* pseudobrookite-type aluminium titanate, S at the O position (next to 2 Al and 1 Ti), substitution level 1/30: DFT-HSE06 substitution energy 4.70 eV
* trigonal GeS₂Sc₃ in P3̄m1, #164, Bi at the Ge position, substitution level 1/4: r2SCAN+rVV10 substitution energy 0.77 eV
* monoclinic Cd₂HgSeTe₂ in C2, #5, Sb at the Te position, substitution level 1/8: optPBE-vdW (remark: doubtful: it includes the strain energy of another functional's geometry) substitution energy 1.10 eV
* scheelite-type barium molybdate(VI) in I4₁/a, #88, W at the Mo position, substitution level 1/4: DFT-r2SCAN substitution energy -0.68 eV
* BaAs2O6 in C2/c, Sn substituting for As (6-fold site), 1 in 8: MACE-MPA-0+D3(BJ) (machine-learned potential) substitution energy -0.16 eV
* chalcopyrite magnesium silicon arsenide, In at the Si position, substitution level 1/16: DFT-r2SCAN substitution energy 0.76 eV
* rhombohedral GaPtSc₄Zn₂ in R3̄m, #166, Lu at the Sc position (8-fold site), substitution level 1/16: DFT-HSE06 substitution energy 0.19 eV
* La3B2N4 in Immm, F substituting for N, 1 in 16: DFT-PBEsol substitution energy -1.94 eV
* tetragonal GaMgPt₂ in P4/mmm, #123, Ni at the Pt position, substitution level 1/16: PET-OMat-S (machine-learned potential) substitution energy 0.85 eV
* WPt12Al3 in P4/mmm, Pb substituting for Al (site 1 of 2), 1 in 6: SevenNet-0 (machine-learned potential) substitution energy 2.65 eV
* tetragonal Al₂GaY in P4/mmm, #123, Zn at the Al position, substitution level 1/16: DFT-HSE06 substitution energy 0.03 eV
* Hf4CuGaC2 in P-6m2, Li substituting for Cu, 1 in 4: r2SCAN+rVV10 substitution energy 0.77 eV
* NiTiO3 in R3c, As substituting for O, 1 in 24: r2SCAN+rVV10 (remark: not the ground state; doubtful: it includes the strain energy of another functional's geometry) substitution energy 7.23 eV
* orthorhombic magnesium aluminum oxide (MgAl₂O₄) in Cmcm, #63, Zn at the Mg position, substitution level 1/6: MS-PBEl (remark: doubtful: it includes the strain energy of another functional's geometry) substitution energy 3.18 eV
* tetragonal Al₄CoIr₂Ni in P4/mmm, #123, Ag at the Ni position, substitution level 1/4: DFT-PBEsol substitution energy 1.37 eV
* tetragonal Se₄Ti₅ in I4/m, #87, Hf at the Ti position (7-fold site), substitution level 1/15: DFT-HSE06 substitution energy 0.32 eV
* orthorhombic BKNa₂O₃ in Pmmn, #59, Ag at the Na position, substitution level 1/8: DFT-r2SCAN substitution energy 2.92 eV
* orthorhombic NbPt₂ in Immm, #71, In at the Nb position, substitution level 1/9: DFT-r2SCAN substitution energy 1.74 eV
* Co2Al2Si in P-3m1, Cd substituting for Al, 1 in 12: optB86b-vdW (remark: doubtful: it includes the strain energy of another functional's geometry) substitution energy 1.81 eV
* WC-type tantalum mononitride, Na at the Ta position, substitution level 1/18: SevenNet-l3i5 (machine-learned potential) substitution energy 2.20 eV
* orthorhombic Ga₃Sc₄Si in Pmm2, #25, Ge at the Si position, substitution level 1/4: DFT-PBEsol substitution energy -0.11 eV
* Sc3InAl2N6 in Pmmm, B substituting for Al, 1 in 8: DFT-r2SCAN substitution energy 2.76 eV
* triclinic Hg₅SeTe₅Zn in P1, #1, As at the Te position (site 4 of 5), substitution level 1/15: DFT (LDA) (remark: doubtful: it includes the strain energy of another functional's geometry) substitution energy 0.78 eV
* chalcopyrite copper gallium ditelluride in I4̄2d, #122, Bi at the Ga position, substitution level 1/8: vdW-DF-cx (remark: doubtful: it includes the strain energy of another functional's geometry) substitution energy 1.41 eV